[v2-sregTM] Ru-Ir compound Ru9Ir7 (space group P3m1, trigonal): density of states within about 0.4 eV of the Fermi level = 0.934 states/eV per atom